Q: What does r²SCAN+rVV10 give for the band of the O-H stretch of OH bonded to two Hf (the lower in wavenumber of 2 such; one mode per cell) at the reacting site after the step O-H* + O-MoO2Cl* → (O)2MoO2* + HCl (earlier: MoO2Cl2 binds at O-H and loses Cl as HCl) on hydroxylated m-HfO2(001) with 7.6 bridging OH/nm² (lateral cell size 1.1 nm²) (remark: not checked against measurements; the product may have lower forms)?
A: The IR intensity per cell with the field normal to the surface is 8.3 km/mol.

Q: What does r²SCAN on HSE06 geometries give for Al substituting for Si in zircon (ZrSiO4) (charge +1, spin 1, about C2 symmetry, nucleus: Zr with 8 O at 2.06 to 2.30 Å, 2.22 Å from the atom with the most spin, mean of 2 alike) (remark: a lower, rearranged state exists; the isotropic part lacks core polarization; in a test radical the isotropic part was over 25% off the all-electron value)?
A: The axial hyperfine parameter b of ⁹¹Zr (defined by A∥ = a + 2b) is 0.22 MHz.

Q: What does PBE0-D3(BJ)/SMD//B3LYP-D4 with no outer waters give for the aqueous conversion of [WO2(C7H4O3)(OH)(H2O)]⁻ (distorted octahedral, singlet, ligand bound by 1 carboxyl O and 1 phenolic O) to [WO2(C7H5O3)(OH)2]⁻ (trigonal bipyramidal, singlet, ligand bound by 1 carboxyl O, protonated at phenolic O) (balanced by liquid water; ligand, in any protonation state: salicylate) (remark: not checked against measurements)?
A: The ΔG⦵ at 25 °C is 1.2 kJ/mol.

Q: What does ωB97X-D3(BJ) give for the gas-phase protolysis MnCp2 + HCOOH → Mn(HCOO)Cp + CpH (remark: a ground state's spin is unsure)?
A: The activation entropy at 298 K and 1 bar (from separated reactants, sextet path) is -163.8 J/(mol K) and the zero-point contribution to the activation enthalpy (from separated reactants, sextet path) is -10.6 kJ/mol.

Task: estimate the HSE06 on r²SCAN geometries result for an O atom (bonded to 1 In and 3 Zn; 2.69 Å from the defect) at an O vacancy (charge 0; the missing O was bonded to 1 In and 3 Zn; nearest metals Zn at 1.6 Å, Zn at 2.1 Å, Zn at 2.3 Å, In at 2.6 Å and Zn at 3.3 Å) in amorphous In-Zn oxide (In:Zn = 1:5) (remark: such values missed their lab check; a learned potential made the glass).
Answer: oxygen-17 quadrupolar coupling C_Q 3.34 MHz

Task: estimate the PBEsol on HSE06 geometries result for a substitutional Pt atom in diamond (C) (charge +1, spin 1/2, about C3v symmetry, nucleus: C with 4 C at 1.52 to 1.55 Å, 2.26 Å from the atom with the most spin, mean of 3 alike).
Answer: A_iso(¹³C) 32.4 MHz, b(¹³C) (where A∥ = a + 2b) 3.67 MHz and net unpaired spin inside the atomic Voronoi polyhedron 0.031 electrons

Task: estimate the LC-ωPBE-D3(BJ)/SMD//B3LYP-D4 result for HF-induced Sc–O bond scission in Sc(OH)2(H2O)-OSi(OH)3 (a cluster representing scandium silicate) in water (with 3 extra explicit water molecules and 1 M etchant, route where the new group first attaches to the metal) (remark: this method missed its lab check; the metal has fewer neighbors than in many solids, so may react far more easily than its film; the metal may hold too few waters; ωB97M-V's barriers on metals are below measured ones; forms with a further bridge, which can be much lower, were left out).
Answer: overall free-energy barrier ΔG‡ (25 °C, largest climb from the reactants or any earlier minimum) 51.6 kJ/mol and lg(k/s⁻¹) per bond from Eyring theory at 25 °C and c(etchant) = 1 mol/L 3.8

Task: estimate the transition-state theory on rev-vdW-DF2//r²SCAN+rVV10 result for the reaction (O)2Si(OEt)2* + H2O → (O)2Si(OH)(OEt)* + EtOH (co-reactant's ligand exchange; following O-H* + Si(OEt)4 → O-Si(OEt)3* + EtOH and then O-H* + O-Si(OEt)3* → (O)2Si(OEt)2* + EtOH; the grafted Si is bonded to two O of the surface) on amorphous SiO2 with a surface OH density of 4.1 nm⁻² (periodic cell with a 1.45 nm² cross section) (remark: r2SCAN+rVV10 missed its lab check on barriers; one patch of a glass that a learned potential made).
Answer: log10 of the rate constant (s⁻¹) for reaction from the adsorbed state at 300 °C 1.4 and log10 of the rate constant (s⁻¹) for reaction from the adsorbed state at 400 °C 2.7